According to r2SCAN+rVV10, the Zn_n cluster (n = 4) adsorbed on a 1T-phase SnS2 monolayer (lowest heaped or upright form) has a shortest Zn-Zn bond length in the cluster of 2.38 Å, a nearest-neighbour distance to surface S of 2.41 Å, a Bader net charge on the supported cluster (positive = electron-deficient) of 1.32 e, a μ_spin(cluster), Hirshfeld of 0.0 μ_B and a cluster–substrate binding energy excluding the relaxation of the detached cluster (positive = bound) of 3.47 eV.